Calculated properties

5-layer stack of WS2 in AbA BcB AbA BcB CbC stacking, site letters run upward through the stack, cations lowercase and anions uppercase by DFT-LDA (remark: not checked against measurements) → a (constrained to the monolayer lattice constant a$_{ML}$) 3.131 Å, dipole potential step (upper vacuum relative to lower vacuum) -79.8 mV, P_2D (out of plane, positive upward) -0.707 pC/m
2L α-In$_{2}$Se$_{3}$ (tetrahedral sides inward, AcBbA/BcCaB → AcBbA/CaAbC sliding), +2% equibiaxial strain, bottom-up stacking notation, uppercase anions by rev-vdW-DF2 (remark: not checked against measurements; a layer's own planes slip at some shifts, so it may keep its form only by symmetry) → in-plane lattice constant held at that of the equally strained single layer 4.138 Å, change in the electrostatic potential discontinuity, top-side minus bottom-side vacuum -0.9 mV, switchable 2D polarisation (half the magnitude of the change in vertical dipole per unit area) 0.004 pC/m
stack of MoS2, MoS2 and WS2 (bottom to top) in AbA BcB AbA stacking, sites labeled bottom to top, uppercase for anions and lowercase for cations, strained to the same lattice parameter by rev-vdW-DF2 (remark: not checked against measurements) → lattice constant 3.166 Å, binding energy per interface between layers 22.63 meV/Å^2, dipole potential step (upper vacuum relative to lower vacuum) 34.9 mV, P_2D (out of plane, positive upward) 0.309 pC/m
4L MoS$_{2}$ (AbA/BcB/CbC/AcA), site letters run upward through the stack, cations lowercase and anions uppercase by rev-vdW-DF2 (remark: not checked against measurements) → a (constrained to the monolayer lattice constant a$_{ML}$) 3.163 Å, binding energy per interface between layers 22.70 meV/Å^2, dipole potential step (upper vacuum relative to lower vacuum) 0.0 mV, P_2D (out of plane, positive upward) 0.000 pC/m
4-layer MoSe$_{2}$ with AbA BcB AbA BaB stacking, site letters run upward through the stack, cations lowercase and anions uppercase by DFT-LDA (remark: not checked against measurements) → a (constrained to the monolayer lattice constant a$_{ML}$) 3.244 Å, dipole potential step (upper vacuum relative to lower vacuum) -0.9 mV, P_2D (out of plane, positive upward) -0.008 pC/m
a 5-layer stack of WSe2 in AbA CaC AcA CbC BcB stacking, sites lettered from the bottom, anions in capitals by r2SCAN+rVV10 → a (constrained to the monolayer lattice constant a$_{ML}$) 3.303 Å
antiparallel bilayer ZrSe$_{2}$ sliding from AbC AcB to AbC BaC stacking, out-of-plane pressure of 8 GPa, stacking labeled bottom to top, anions in uppercase by DFT-LDA (remark: not checked against measurements) → a (constrained to the monolayer lattice constant a$_{ML}$) 3.709 Å, change in the electrostatic potential discontinuity, top-side minus bottom-side vacuum -216.8 mV, switchable 2D polarisation (half the magnitude of the change in vertical dipole per unit area) 0.960 pC/m, energy barrier to lateral sliding of the layers 55.51 meV per unit cell, interlayer sliding barrier per unit area 4.658 meV/Å^2, τ$_{max}$ for interlayer sliding 1087 MPa
3-layer stack of BN in Ab Bc Ca stacking, site letters run upward through the stack, cations lowercase and anions uppercase by r2SCAN+rVV10 → a (constrained to the monolayer lattice constant a$_{ML}$) 2.498 Å, dipole potential step (upper vacuum relative to lower vacuum) 237.7 mV, P_2D (out of plane, positive upward) 2.105 pC/m
4-layer stack of H-MoTe2 in AbA CaC AcA CbC stacking, site letters run upward through the stack, cations lowercase and anions uppercase by r2SCAN+rVV10 → a (constrained to the monolayer lattice constant a$_{ML}$) 3.536 Å
bilayer of α-In2Se3-type Ga2Se3 (fourfold side down) on α-In2Se3-type Ga2Se3 (fourfold side up) sliding from AcBbA BaAcB to AcBbA CbBaC stacking, site letters run upward through the stack, cations lowercase and anions uppercase by DFT-LDA (remark: not checked against measurements) → a (constrained to the monolayer lattice constant a$_{ML}$) 3.736 Å, peak interlayer shear stress (out of AcBbA CbBaC stacking) 356 MPa
4-layer stack of InSe in AbbA BaaB AccA CaaC stacking, site letters run upward through the stack, cations lowercase and anions uppercase by r2SCAN+rVV10 → a (constrained to the monolayer lattice constant a$_{ML}$) 4.005 Å
an antiparallel bilayer of MoSe2 on WSe2 sliding from AbA BaB to AbA CbC stacking, sites lettered from the bottom, anions in capitals, strained to a common lattice by rev-vdW-DF2 (remark: not checked against measurements) → lattice constant 3.296 Å, change in the electrostatic potential discontinuity, top-side minus bottom-side vacuum 0.8 mV, switchable 2D polarisation (half the magnitude of the change in vertical dipole per unit area) 0.004 pC/m